Calculated properties

Be substituting for Ga in gallium(III) phosphide (charge -1, atom: Ga with 4 P at 2.35 to 2.37 Å, 3.8 Å from the defect) was studied in r²SCAN, where its QTAIM atomic charge of Ga in the ground state equals 0.79 e and its change in Ga Bader charge relative to the perfect crystal equals -0.01 e.

A Ga atom (in C4H10Ga; bonded to 2 C, and to 3 Al of the surface) of reacted GaEt3 (split into C4H10Ga (on Al) and C2H5 (on Al)) on bare Al(111) (coverage 0.91 per nm²) was studied in r2SCAN on r2SCAN+rVV10 geometries (remark: other products may be lower), where its Q_Bader of Ga (ground state) equals 0.24 e, its Bader charge on Ga in the core-hole state, including the charge of the hole equals -0.06 e and its ΔN_Bader of the adsorbate (core-hole state minus ground state, overestimates charge transfer) equals 1.23.

The complex formed by a Li interstitial defect and S substituting for O in beta-gallia (charge +1, on the O site with 3 Ga at 1.84 to 1.94 Å, atom: Ga with 3 O at 1.82 to 1.85 Å and 1 S at 2.17 Å, 2.2 Å from the defect) was studied in r²SCAN, where its QTAIM atomic charge of Ga in the ground state equals 1.78 e and its change in Ga Bader charge relative to the perfect crystal equals -0.13 e.